When SrNbSe3 (Pnma) is calculated with r2SCAN meta-GGA, the largest transfer integral within the frontier d-band manifold is 0.250 eV, the variation in orbital energy among the frontier d orbitals is 0.19 eV, the bandwidth W of the frontier d states is 2.06 eV and the electronic dimensionality from the connectivity of the dominant hopping integrals is 3.
When orthorhombic strontium nickel oxide SrNiO<sub>2</sub> (Cmcm) is calculated with r2SCAN+U, the magnetization M is 0.00 Bohr magnetons per atom.
We ran r2SCAN+rVV10 on monoclinic yttrium bismuth cobalt sulfide YBiCoS<sub>5</sub> (P2<sub>1</sub>) (remark: the magnetic order is undecided) and found that its magnetization M is 0.12 Bohr magnetons per atom.
We ran r2SCAN+rVV10 on tetragonal copper tin oxide CuSn<sub>2</sub>O<sub>3</sub> (I4/mmm) and found that its formation enthalpy is -1.21 eV per atom.
We ran r2SCAN meta-GGA on Ag2Zn (I4/mmm) (no spin) and found that its theoretical energy gap is 0.00 eV.
We ran r2SCAN meta-GGA on Ca3Mn2Ni4As6 (I4/mmm) and found that its bulk elastic modulus is 64 GPa.
We ran r2SCAN meta-GGA on orthorhombic Ag1 Ga1 O5 Si1 (Pmma) and found that its magnetization M is 0.00 Bohr magnetons per atom.
When trigonal Fe3 Ge2 Te6 (P-31c) is calculated with r2SCAN meta-GGA, the max. atomic moment is 3.38 μ_B, the magnetization is 0.16 T, the magnitude of the spin polarisation P at the Fermi energy is 7 % and the min(E<sub>non</sub>-FM) − E<sub>FM</sub> is -111.5 meV per magnetic atom.